Calculated properties

Calculations on a Pt substitutional on Rh in tetragonal PdRh$_2$Sb (I4/mmm, #139) (substitution level 1/16) with HSE06 yield a substitutional energy of -0.01 eV.

Calculations on a Se substitutional on Pt in rhombohedral PtTe (R$\bar{3}$m, #166) (substitution level 1/14) with mBEEF (remark: doubtful: it includes the strain energy of another functional's geometry) yield a substitutional energy of 1.75 eV.